Computed values

We ran optB86b-vdW on a neutral native boron interstitial in hexagonal Zr₂MoB₆ (space group P6/mmm, #191) (27-atom cell) and found that its density of states within about 0.4 eV of the Fermi energy is 0.331 states/eV per atom.

We ran EAM (force field) on monoclinic Co₃NiAg₂Al₁₅ (space group Cm, #8) (remark: doubtful: it relaxed to a cell whose proportions differ from the given one's by over 8%) and found that its volume per atom is 15.6 Å³ per atom.